* Y2ClF, 2D sheet: SevenNet-0 (machine-learned potential) (remark: doubtful: the cell and its end members may not have kept one structure) mixing energy relative to isostructural YCl and YF sheets -9.587 meV atom⁻¹